Relaxed structures from a DFT study of C on O's site next to La on Hf's site in HfO2 (P21/c); on the O site with 3 Hf at 2.04 to 2.14 Å

They can include metastable forms, forms that only their symmetry keeps from distorting, and reference structures, such as a clean host or a free molecule. Many lattices were held, and may come from another functional. Learned potentials proposed many of the starting structures, and made any amorphous part.

A supercell with the defect (1 C, 47 Hf, 1 La and 95 O atoms, charge +3), relaxed in r2SCAN:
144
Lattice="-4.2489 10.3633 -5.2169 4.2489 10.3633 5.2169 11.0918 -5.1816 -5.2374" pbc="T T T"
Hf 7.662 5.228 -8.885
O 6.168 6.469 -7.926
O 6.643 3.847 -7.729
O 6.652 9.027 -7.748
O 8.706 6.374 -7.485
O 8.489 0.964 -7.097
O 3.36 6.017 -7.017
O 8.435 11.286 -7.011
Hf 5.059 4.959 -6.726
Hf 5.081 10.154 -6.744
Hf 7.319 7.557 -6.36
Hf 7.292 2.403 -6.306
Hf 2.228 7.515 -6.303
O 9.061 -1.711 -6.03
O 3.901 3.426 -6.022
O 8.93 3.623 -5.952
O 3.91 8.643 -6.033
O 8.996 8.676 -6.02
O -1.426 9.155 -5.818
C -2.009 10.323 -5.558
O 10.821 1.288 -5.355
O 0.758 11.498 -5.381
O 10.821 11.614 -5.363
O 11.047 -3.867 -5.268
O 5.753 1.268 -5.349
O 0.601 6.445 -5.33
O 5.747 6.442 -5.348
O 10.858 6.455 -5.334
O 5.704 11.614 -5.329
O 1.049 9.015 -5.16
O 6.207 3.928 -5.128
O 6.249 9.085 -5.14
O 8.133 6.765 -4.583
O 8.094 1.712 -4.477
O 2.95 6.901 -4.424
O 2.959 12.095 -4.412
O 8.014 12.069 -4.428
Hf 4.696 7.963 -4.152
Hf 9.773 7.982 -4.155
Hf 9.777 -2.388 -4.126
Hf 4.649 2.804 -4.148
Hf 9.77 2.859 -4.146
Hf 9.685 13.141 -4.142
Hf 4.662 13.177 -4.115
Hf -0.436 7.93 -4.045
La -0.635 13.004 -4.046
Hf 6.946 0.229 -3.766
Hf 11.933 0.287 -3.683
Hf 1.784 5.408 -3.729
Hf 6.883 5.384 -3.721
Hf 11.991 5.415 -3.713
Hf 1.846 10.552 -3.698
Hf 6.863 10.556 -3.703
Hf 11.958 10.585 -3.739
Hf 6.871 15.761 -3.712
O 3.485 4.329 -3.462
O 8.625 -0.862 -3.45
O 8.557 4.269 -3.359
O 8.566 9.44 -3.4
O 3.508 9.453 -3.425
O 3.45 14.672 -3.398
O 8.582 14.668 -3.408
O -1.703 9.319 -3.249
O 5.311 1.302 -2.759
O 10.367 1.376 -2.718
O 0.185 6.512 -2.714
O 5.303 6.476 -2.729
O 10.448 6.532 -2.725
O 5.322 11.689 -2.725
O 10.396 11.703 -2.749
O 5.312 16.881 -2.731
O 5.901 -1.376 -2.552
O 0.582 3.932 -2.584
O 0.352 11.538 -2.612
O 5.786 3.817 -2.536
O 10.915 3.887 -2.52
O 0.693 8.994 -2.501
O 5.809 8.999 -2.52
O 10.919 9.055 -2.506
O 5.785 14.209 -2.5
O 0.695 14.257 -2.425
O 7.666 6.121 -1.881
O 2.561 16.568 -1.859
O 7.606 0.868 -1.839
O 2.487 6.023 -1.802
O 12.791 6.115 -1.832
O 7.615 11.232 -1.802
O 2.618 11.281 -1.833
Hf 4.544 -0.229 -1.63
Hf 4.225 4.945 -1.544
Hf -0.967 5.041 -1.533
Hf 9.344 4.985 -1.532
Hf -0.847 10.148 -1.515
Hf 4.247 10.141 -1.545
Hf 9.331 10.15 -1.537
Hf -0.948 15.335 -1.519
Hf 4.221 15.354 -1.549
O 2.431 0.777 -1.34
Hf 1.143 2.611 -1.235
Hf 6.482 2.417 -1.078
Hf 11.497 2.395 -1.097
Hf 1.346 7.549 -1.079
Hf 6.441 7.531 -1.106
Hf 11.56 7.584 -1.104
Hf 1.349 12.733 -1.087
Hf 6.429 12.733 -1.095
Hf 1.208 17.853 -1.118
O 2.937 3.369 -1
O 8.169 3.496 -0.784
O 13.222 3.493 -0.821
O 3.052 8.648 -0.807
O 8.12 8.691 -0.759
O 3.032 13.881 -0.796
O 4.846 6.451 -0.121
O 9.997 6.466 -0.12
O 4.883 11.606 -0.118
O 5.364 3.956 0.036
O 0.282 3.942 0.095
O 10.47 3.944 0.109
O 0.253 9.127 0.101
O 5.368 9.099 0.1
O 10.477 9.111 0.088
O 0.225 14.283 0.134
O 5.371 14.29 0.092
O 0.155 19.41 0.094
O 2.093 17.271 0.699
O 7.197 6.859 0.755
O 12.335 6.885 0.788
O 2.035 6.958 0.823
O 2.105 12.066 0.781
O 7.174 12.043 0.902
Hf 8.893 7.963 1.046
Hf 3.765 13.204 1.03
Hf 3.768 7.977 1.069
Hf 5.971 10.506 1.439
Hf 5.98 5.372 1.5
O 2.533 4.455 1.834
O 2.646 9.518 1.825
O 2.563 14.683 1.802
O 7.704 9.462 1.942
O 4.414 6.527 2.501
O 4.553 11.716 2.487
O 4.96 9.053 2.738
Hf 3.325 10.138 3.699
